[RPBE//r²SCAN+rVV10] silicon (100) surface in the 2×1 reconstruction with one hydrogen atom at each end of every dimer, etch step (*Si)2(*SiH)SiH + I(g) → (*Si)2(*SiH)Si• + HI(g) (I• taking H), 1.18 nm² surface cell (remark: not checked against measurements; the gas has taken charge in one state, which semilocal DFT tends to put too low; without the halogen atom's spin-orbit coupling): energy change on adsorption of the intact reactant (negative if bound) = -0.08 eV
[ωB97M-V//r²SCAN+rVV10] α-cristobalite SiO₂(101) surface with a single-silanol density of 4.9 nm⁻², reaction O-Ni(acac)* + HCOOH → O-Ni(O2CH)* + Hacac (co-reactant's ligand exchange; following O-H* + Ni(acac)2 → O-Ni(acac)* + Hacac; the grafted Ni is bonded to one O and one OH of the surface), 1.63 nm² surface cell (remark: not checked against measurements): energy of adsorption before reaction, with negative values for bound states = -1.16 eV, net reaction energy including product desorption, from separated reactants to separated products = 0.79 eV, overall reaction energy at the best site found, separated reactants to separated products = 0.55 eV, reaction energy to the adsorbed product state, referenced to the separated reactants, before desorption = -0.45 eV, product desorption energy = 1.24 eV